CoCuAl₂, (110)-oriented film, about 10 Å thick, with Sn for the outermost Al | PBE | work function: 4.06 eV
hcp technetium(0001) [P6₃/mmc], 4.4 Å film | revPBE | work function: 4.62 eV [expt.: Tc (P63/mmc): work function 4.58 eV (polycrystal)]
CaC2-type lanthanum carbide(1 1 0), 8.3 Å film | optB88-vdW | work function: 2.47 eV
WMoS4, Bi substituting for Mo in a sheet, 16.7% Bi | LDA | work function: 5.74 eV
TiCoCu₂(1 1 0) [Pmmm], 8.7 Å film | revPBE (remark: doubtful) | work function: 4.24 eV
PaPt₃(0001) [P6₃/mmc], 10.1 Å film | r²SCAN+SOC | work function: 4.38 eV
anatase-type iridium(IV) oxide(1 1 0), 4.1 Å film | r²SCAN+D3(BJ) | work function: 5.29 eV
AlB2-type molybdenum diboride(112̄0), 13.6 Å film | r²SCAN | work function: 5.26 eV